At the harmonic transition-state theory on rev-vdW-DF2 level, the reaction step from MoF$_6$* and Si(CH$_3$)$_3$* to MoF$_5$* and SiF(CH$_3$)$_3$* on the Mo(110) facet (remark: this method missed its lab check on barriers; an adsorbed state has a lower form, perhaps behind a barrier; a lower minimum lies just before the saddle; only an estimate, as no saddle converged; further bonds break past the saddle) shows a 200 °C forward rate constant per site at unit coverages, log10(k/s⁻¹) of 9.8, a 300 °C forward rate constant per site at unit coverages, log10(k/s⁻¹) of 10.2 and a 400 °C forward rate constant per site at unit coverages, log10(k/s⁻¹) of 10.5.
According to harmonic transition-state theory on rev-vdW-DF2, the reaction Hf(MeCp)* → Hf* + (MeCp)* on Si-terminated HfSi(210) (axes b < c < a) (remark: this method missed its lab check on barriers; a much lower path may exist) has a log10(k$_1$/s⁻¹), forward step, T = 200 °C of -8.2, a log10(k$_1$/s⁻¹), forward step, T = 300 °C of -4.5, a log10(k$_1$/s⁻¹), forward step, T = 400 °C of -1.9 and a log10 of the site-normalized backward rate constant in s⁻¹ at unit coverages, 300 °C of 9.1.
At the harmonic transition-state theory on RPBE//rev-vdW-DF2 level, the surface step Al(CH$_3$CH(CH$_2$)CH$_3$)3* + CuI* → Al(CH$_3$CH(CH$_2$)CH$_3$)3I* + Cu* at θ-CuAl$_2$ (101), Al/Cu termination (remark: only an estimate, as no saddle converged) shows a 200 °C forward rate constant per site at unit coverages, log10(k/s⁻¹) of 8.9, a 300 °C forward rate constant per site at unit coverages, log10(k/s⁻¹) of 9.5, a 400 °C forward rate constant per site at unit coverages, log10(k/s⁻¹) of 9.9 and a log10 of the site-normalized backward rate constant in s⁻¹ at unit coverages, 300 °C of 10.1.
At the harmonic transition-state theory on RPBE//rev-vdW-DF2 level, MoF$_5$* + H* ⟶ MoF$_4$* + HF* over the Si-terminated tetragonal-phase MoSi$_2$(112) slab precovered with 7.3 H atoms per nm² (slab area 1.24 × 10⁻¹⁴ cm² per cell) (remark: the surface itself rearranges; the layer rearranges into a higher form than its reference, and a lower one may exist; the path may rise further; only an estimate, as no saddle converged; may be too fast, as any rise to the separated fragments isn't counted; further bonds break past the saddle) shows a 200 °C forward rate constant per site at unit coverages, log10(k/s⁻¹) of -5.4, a 300 °C forward rate constant per site at unit coverages, log10(k/s⁻¹) of -2.1 and a 400 °C forward rate constant per site at unit coverages, log10(k/s⁻¹) of 0.3.
According to harmonic transition-state theory on optB88-vdW//rev-vdW-DF2, C-O bond scission in adsorbed CO to give C* + O* on Al/Ru-terminated RuAl(110) (remark: the same calculation in rev-vdW-DF2 missed its lab check on barriers) has a log10(k$_1$/s⁻¹), forward step, T = 200 °C of -6.1, a log10(k$_1$/s⁻¹), forward step, T = 300 °C of -3.0, a log10(k$_1$/s⁻¹), forward step, T = 400 °C of -0.8, a log10 of the site-normalized backward rate constant in s⁻¹ at unit coverages, 300 °C of -2.3 and a log10 of the reactive uptake coefficient per gas-surface collision at T = 300 °C of -0.2.
According to harmonic transition-state theory on rev-vdW-DF2, the surface reaction C5H5* → cyclo[CCHCHCHCH]* + H* on Ni$_2$Al$_3$(10$\bar{1}$1) (Al termination) (remark: this method missed its lab check on barriers; a much lower path may exist) has a log10(k$_1$/s⁻¹), forward step, T = 200 °C of -2.0, a log10(k$_1$/s⁻¹), forward step, T = 300 °C of 0.7, a log10(k$_1$/s⁻¹), forward step, T = 400 °C of 2.6 and a log10 of the site-normalized backward rate constant in s⁻¹ at unit coverages, 300 °C of -0.6.
At the harmonic transition-state theory on RPBE//rev-vdW-DF2 level, Ti(N(CH$_3$)$_2$)4(a) → Ti(N(CH$_3$)$_2$)3(a) + N(CH$_3$)$_2$(a) on Ti$_5$Si$_3$(0001), Si/Ti-terminated (remark: the program warned about an electronic state) shows a log10(k$_1$/s⁻¹), forward step, T = 200 °C of 2.7, a log10(k$_1$/s⁻¹), forward step, T = 300 °C of 4.2, a log10(k$_1$/s⁻¹), forward step, T = 400 °C of 5.3, a log10 of the site-normalized backward rate constant in s⁻¹ at unit coverages, 300 °C of -4.4 and a log10 of the reactive uptake coefficient per gas-surface collision at T = 300 °C of -15.3.
At the harmonic transition-state theory on rev-vdW-DF2 level, the reaction Cu(Me-amd)* → Cu(CH3NC(CH3)NCH2)* + H* on Al/Cu-terminated η2-CuAl(001) (axes b < c < a) (Me-amd: N,N'-dimethylacetamidinate) (remark: this method missed its lab check on barriers; the barrier may be too low, as DFT didn't follow the whole path) shows a log10(k$_1$/s⁻¹), forward step, T = 200 °C of -1.8, a log10(k$_1$/s⁻¹), forward step, T = 300 °C of 0.8, a log10(k$_1$/s⁻¹), forward step, T = 400 °C of 2.6, a log10 of the site-normalized backward rate constant in s⁻¹ at unit coverages, 300 °C of 0.3 and a log10 of the reactive uptake coefficient per gas-surface collision at T = 300 °C of 0.0.
At the harmonic transition-state theory on rev-vdW-DF2 level, decomposition of Al(CH$_3$)F$_2$* to AlF$_2$* + CH$_3$* on D0₂₃-structured (I4/mmm) ZrAl$_3$(110) with Al termination (remark: this method missed its lab check on barriers) shows a log10(k$_1$/s⁻¹), forward step, T = 200 °C of 8.4, a log10(k$_1$/s⁻¹), forward step, T = 300 °C of 9.2, a log10(k$_1$/s⁻¹), forward step, T = 400 °C of 9.7, a log10 of the site-normalized backward rate constant in s⁻¹ at unit coverages, 300 °C of 12.5 and a log10 of the reactive uptake coefficient per gas-surface collision at T = 300 °C of 0.0.
According to harmonic transition-state theory on rev-vdW-DF2, the reaction HfH(NH2)(Cp)* → HfH(Cp)* + NH2* on Hf/N-terminated HfN(100) (remark: this method missed its lab check on barriers) has a log10(k$_1$/s⁻¹), forward step, T = 200 °C of -0.7, a log10(k$_1$/s⁻¹), forward step, T = 300 °C of 1.6, a log10(k$_1$/s⁻¹), forward step, T = 400 °C of 3.3 and a log10 of the site-normalized backward rate constant in s⁻¹ at unit coverages, 300 °C of 10.3.
According to harmonic transition-state theory on optB88-vdW//rev-vdW-DF2, CH$_3$N(a) → CH$_2$N(a) + H(a) on the Pt(111) facet (remark: the same calculation in rev-vdW-DF2 missed its lab check on barriers) has a log10(k$_1$/s⁻¹), forward step, T = 200 °C of 0.8, a log10(k$_1$/s⁻¹), forward step, T = 300 °C of 3.0, a log10(k$_1$/s⁻¹), forward step, T = 400 °C of 4.5 and a log10 of the site-normalized backward rate constant in s⁻¹ at unit coverages, 300 °C of 4.9.
At the harmonic transition-state theory on r²SCAN+rVV10//rev-vdW-DF2 level, the reaction Ru(dmpd)2* + O* → Ru(dmpd)* + CH3C(CH2)CHC(CH2)(CH3)O* on Ru(10-15) precovered with 5.9 O per nm² (1.69 nm² cell, dmpd: 2,4-dimethylpentadienyl) (remark: the same calculation in rev-vdW-DF2 missed its lab check on clean surfaces' barriers; the layer rearranges into a higher form than its reference, and a lower one may exist; the search may have missed a lower arrangement of the layer; DFT didn't follow the whole path; may be too fast, as any rise to the separated fragments isn't counted) shows a 200 °C forward rate constant per site at unit coverages, log10(k/s⁻¹) of -3.1, a 300 °C forward rate constant per site at unit coverages, log10(k/s⁻¹) of 0.0 and a 400 °C forward rate constant per site at unit coverages, log10(k/s⁻¹) of 2.2.